DFT results

formula	space group	system	theory	remark	result
actinium thorium titanium nitride Ac5Th3Ti4N14	P4mm	-	DFT (r2SCAN)	-	net moment 0.00 μB/atom
intermetallic Y10Ir3Pd27	I4/m	-	DFT (r2SCAN)	-	shear modulus 63 GPa; Young's modulus 165 GPa
Na5TaWS8	P-4	-	DFT (r2SCAN)	-	volume 24.8 Å³/atom
Li2CuSbSe4	I-42m	-	r2SCAN+rVV10	-	volume 23.6 Å³/atom
ScHfAsP	P6_3/mmc	-	r2SCAN+rVV10	-	volume 19.0 Å³/atom
strontium lead selenide Sr3PbSe4	I-43m	-	hybrid DFT (HSE06)	-	calculated band gap 3.14 eV
InGa3(BO3)4	C2/c	-	r2SCAN+rVV10	-	density-of-states mass of the electrons 0.53 mₑ; density-of-states mass of the holes 9.11 mₑ; electrons' least distance to the next band, among the states near their edge 0.72 eV; electron mass in the lightest direction 0.49 mₑ; electron mass in the heaviest direction 0.65 mₑ; distance from the electrons' edge to the other spin's 0.00 eV
sodium aluminum selenide NaAlSe2	I4/mcm	-	hybrid DFT (HSE06)	-	calculated least direct gap 3.51 eV; calculated band gap with spin-orbit coupling 3.21 eV
SrCaZr10Bi2N5	Cmcm	-	DFT (r2SCAN)	-	energy of formation -1.27 eV/atom
calcium gallium oxide Ca4Ga6O13	I-43m	(211) surface	DFT (r2SCAN)	may be polar	surface energy 1.45 J/m2
scandium tungsten boride Sc2WB3	Cmcm	-	DFT (r2SCAN)	-	energy of formation -0.53 eV/atom
MgAl2SiP4 (010) surface	Pmn2_1	-	DFT (r2SCAN)	-	ionization energy 5.79 eV
PdHf7O16	Cc	(010) surface	DFT (r2SCAN)	-	surface energy 1.36 J/m2
MoSn15Ge8Si8	C2	-	DFT (r2SCAN)	-	density 5.03 g/cm³; cohesive energy 3.68 eV/atom
CsTa8B2Te8	P4/m	-	DFT (r2SCAN)	-	energy above competing phases -23 meV/atom; states at Fermi level 0.43 per eV per atom
SrFeSi4O10	P4/ncc	-	r2SCAN+U	-	density 3.17 g/cm³; energy above competing phases 1 meV/atom